Calculated properties

r²SCAN+U+rVV10 run on CrSnSeO4 in P1, No. 1 finished: E_f = -1.71 eV/atom
DFT-HSE06 run on Ra3SrV2W2O12 in R-3, No. 148 finished: E_f = -2.64 eV/atom
r²SCAN+rVV10 run on InNbS4 in P2/c, no spin finished: E_f = -0.82 eV/atom
DFT-r2SCAN run on V2CN in P6_3/mmc, No. 194 finished: E_f = -0.86 eV/atom
r²SCAN+rVV10 run on Cr2RuS5 in P6_3/mmc, No. 194 finished: E_f = -0.72 eV/atom
DFT-r2SCAN run on Hf6Ge in I4/mmm, No. 139 finished: E_f = -0.11 eV/atom
DFT-r2SCAN run on CsKCoH3 in C2/m, No. 12 finished: E_f = -0.04 eV/atom
r²SCAN+U run on Ba2Ti5ReO14 in R-3m, No. 166 finished: E_f = -3.08 eV/atom
DFT-r2SCAN run on Ag2ZrGa in Pmma finished: E_f = -0.30 eV/atom
r²SCAN+rVV10 run on Cu2Ta2Se5 in Cmcm, No. 63 finished: E_f = -0.58 eV/atom
DFT-r2SCAN run on LaYGa2O6 in P31m, No. 157 finished: E_f = -2.89 eV/atom
DFT-r2SCAN run on Ba2CuTiN3 in P4/nmm, No. 129 finished: E_f = -1.03 eV/atom
r²SCAN+U+rVV10 run on InCrBr7 in P-1, No. 2 finished: E_f = -0.88 eV/atom
r²SCAN+rVV10 run on Ge2TeS6 in P21 finished: E_f = -0.22 eV/atom
r²SCAN+rVV10 run on Mg3SiPN5 in Pna2_1, No. 33 finished: E_f = -1.27 eV/atom
r²SCAN+rVV10 run on AgSiTe2 in P2_1/c, No. 14 finished: E_f = -0.08 eV/atom
r²SCAN+U run on Mg2FeV4O2(PO4)4(OH)2 in P-1 finished: E_f = -2.48 eV/atom
r²SCAN+U run on CaScGaO4 in P2_1/c, No. 14, spin polarisation off finished: E_f = -3.08 eV/atom
r²SCAN+U run on Hf2TiO5 in C2/m finished: E_f = -3.47 eV/atom
r²SCAN+rVV10 run on GaSiSb in I41md finished: E_f = 0.00 eV/atom
DFT-r2SCAN run on Nb2FeC in R-3m, No. 166 finished: E_f = -0.24 eV/atom
DFT-r2SCAN run on Ti3W5Co2 in P4/mmm finished: E_f = -0.16 eV/atom
DFT-r2SCAN run on TiWN3 in Cm, No. 8 finished: E_f = -1.03 eV/atom
DFT-r2SCAN run on Cu2ZnRuO4 in C2/c finished: E_f = -1.00 eV/atom